Simulation summary

We ran DFT-HSE06 on TiNb4C4 (titanium niobium carbide) (#87) (+2% strain along the [110] axis, no transverse cell relaxation) and found that its calculated energy band gap is 0.00 eV.

When Nb2Ga intermetallic (#139) is calculated with TPSS (remark: doubtful: it includes the strain energy of another functional's geometry), the formation energy from the elements is -0.23 eV per atom.

When ordered Mg0.5Zn0.5S0.5Se0.5 (#186) is calculated with MGGAC, the E_onset (α = 10 μm⁻¹) is 4.368 eV, the R at 589 nm is 14.15 %, the n at 589 nm is 2.206, the extinction coefficient κ (λ = 589 nm) is 0.000, the n at 193 nm is 2.623 and the extinction coefficient κ (λ = 193 nm) is 1.142.

We ran DFT-r2SCAN on WCo3Si5 (tungsten cobalt silicide) (#119) and found that its elastic stiffness coefficient c33 is 302.5 GPa, its elastic stiffness coefficient c44 is 102.1 GPa, its Voigt-Reuss-Hill Poisson ratio ν_VRH is 0.302, its longitudinal sound speed in the polycrystalline material is 6.877 km s⁻¹, its polycrystalline transverse sound velocity is 3.664 km s⁻¹ and its elastic-constant Debye temperature TD is 516.5 K.

We ran DFT-PBEsol on Ti2MoSe2Te4 (#156) and found that its DOS near EF (about ±0.2 eV) is 0.554 states/eV per atom.

When RbBe4As3 (rubidium beryllium arsenide) (#123) (with the lattice vectors of CsBe4As3) is calculated with DFT-PBEsol, the G_Hill is 28.55 GPa, the VRH-averaged elastic modulus E is 69.25 GPa, the elastic stiffness coefficient c11 is 127.0 GPa, the elastic stiffness coefficient c12 is 2.14 GPa and the elastic stiffness coefficient c13 is 13.97 GPa.

When CaGa4O7 (C2/c) (+4.5% shear strain between [100] and [010]) is calculated with WC (remark: doubtful: the cell may not be fully relaxed), the calculated energy band gap is 2.63 eV.

We ran DFT-HSE06 on Cs2SnCl3Br (#107) and found that its calculated energy band gap is 2.18 eV.

We ran GAM on CdZn4SSe4 (I-4m2) and found that its calculated energy band gap is 1.08 eV.

We ran PBEsol+D3(BJ) on HgGaSbS (#160) (remark: without LO-TO splitting) and found that its top zone-centre optical mode is 332 cm^-1.

Experiment gives unstrained SnO2 (P42/mnm) an electron mass of 0.3 m_e (density-of-states). We ran DFT-PBEsol on pyrite-type tin(IV) oxide (#205) (sheared by +3.38% between the [110] and [001] axes) and found that its me* is 0.13 mₑ.

We ran DFT-HSE06 on Hf2MnCo3 intermetallic (#166) and found that its DOS near EF (about ±0.2 eV) is 0.425 states/eV per atom, its near-EF spin polarization is -10.86 % and its maximum local spin moment is 3.241 μB.

We ran TM on AgAuAl intermetallic (#65) and found that its DOS near EF (about ±0.4 eV) is 0.245 states/eV per atom.

In the lab, unstrained ZnTe (cubic (-43m), F-43m) shows a refractive index of 2.91 (at 700 nm). When zinc telluride (#136) (sheared by +3% between the [110] and [001] axes) is calculated with DFT-HSE06, the E_onset (α = 10 μm⁻¹) is 3.371 eV, the R at 589 nm is 22.69 %, the n at 589 nm is 2.819, the extinction coefficient κ (λ = 589 nm) is 0.003, the n at 193 nm is 2.166 and the extinction coefficient κ (λ = 193 nm) is 2.266.

We ran PBE0 on C6H10N4O (P-1) and found that its calculated energy band gap is 5.84 eV.

When Sr3CaO (Pm-3m) is calculated with PET-OMat-S (machine-learned potential) (remark: without LO-TO splitting), the top zone-centre optical mode is 169 cm^-1.